Computed values

According to DFT-LDA, Co at the Mn position (Co_Mn) in manganese gallium germanide (MnGaGe) (#129) (1 out of 8) has a density of states within about 0.4 eV of the Fermi level of 0.692 states/eV per atom, a spin polarisation near the Fermi level of -18.34 %, a net spin moment of the cell of 13.72 μB and a largest spin moment on one atom of 2.248 μB.

At the SevenNet-l3i5+D3(BJ) (machine-learned potential) level, AlGeLaO5 (#15) shows a volume of 12.0 Å³/atom.

According to r2SCAN meta-GGA, the (10-10) surface of BaIrRh2In4 (R-3m) (3.9 Å film) has a work function of 3.80 eV.

At the DFT-LDA level, the (100) surface of MgPt2Al (I4/mmm) (6.1 Å film) shows a work function of 4.62 eV.